ordered Sr0.5Ca0.5TiO3 (100) surface in No. 121, 8.1 Å thick film | hybrid DFT (HSE06) | EA 3.2 eV
hafnium disulfide in No. 166, two-dimensional crystal, 4 layers thick | r2SCAN+D3(BJ) | EA 5.2 eV
K2HOBr (010) surface in No. 11, 6.3 Å thick film | DFT (LDA) | EA 1.8 eV
SbAsO3, neutral antisite As on the Sb sublattice in a sheet, 30-site supercell | MGGAC (remark: doubtful) | EA 1.7 eV
AlGeO3 in P-31m, (10-10) surface, 12.6 Å film | vdW-DF | EA 3.6 eV
Cd2ZnSeTe2 in Cmc21, (010) surface, 3.8 Å film | hybrid DFT (HSE06) | EA 3.3 eV
ordered Cd0.75Zn0.25S0.75Te0.25 (010) surface in No. 8, 6.2 Å thick film | EV93 | EA 3.3 eV
MgBe2N2 in P-3m1, (10-11) surface, 6.8 Å film | DFT (PBEsol) | EA 1.4 eV
BaScAuTe3 (110) surface in No. 11, 11.5 Å thick film | HSEsol | EA 3.1 eV
Ga6P5As (10-10) surface in No. 157, 11.6 Å thick film | HISS | EA 3.6 eV
CaNbO4 (110) surface in No. 2, 7.5 Å thick film | DFT (r2SCAN) | EA 2.8 eV
KCaBr3 in R-3, (10-11) surface, 12.5 Å film | TM | EA 2.0 eV
Fr2TeS2 in Cmc21, (110) surface, 6.4 Å film | DFT (r2SCAN) | EA 1.3 eV
orthorhombic TlO4Cl in Pnma, (010) surface, 8.6 Å film | DFT (r2SCAN) | EA 2.4 eV
LaSeO3F (010) surface in No. 2, 13.4 Å thick film | HSEsol | EA 0.9 eV
ordered Ga0.6Al0.4P (100) surface in No. 5, 4.3 Å thick film | DFT (LDA) | EA 4.3 eV